First-principles data

## Ga2BP3 (space group Imm2), (001) in-plane biaxial strain of -3%
DFT-PBEsol results
remark: doubtful
mean electronic relative permittivity: 10.93
long-wavelength refractive index (mean over directions): 3.307

## rocksalt MgO, at a pressure of 5 GPa
DFT-PBEsol results
mean electronic relative permittivity: 3.129
long-wavelength refractive index (mean over directions): 1.769
birefringence (extraordinary less ordinary index): 0.000
lab value: MgO (Fm-3m) at ambient pressure: electronic permittivity = 3.01; MgO (fcc, Fm-3m) at ambient pressure: refractive index = 1.736 (at 589 nm)